Computed values

Q: What does Stillinger-Weber (force field) give for ordered Cd0.125Hg0.375Zn0.5Se [P3m1, #156]?
A: The bulk modulus B is 59 GPa.

Q: What does HSE give for TiZn2Al5 [C2/m] (-1% biaxial strain in the (010) plane)?
A: The calculated band-gap energy is 0.00 eV.

Task: estimate the HSE result for S4SnTe2Zr2 [Cm, #8].
Answer: DOS within ~0.2 eV of EF 0.165 states/eV per atom

Task: estimate the rev-vdW-DF2 result for Cd5Sc4Zr [P4/mmm, #123] (remark: doubtful: it includes the strain energy of another functional's geometry).
Answer: E_f -0.27 eV per atom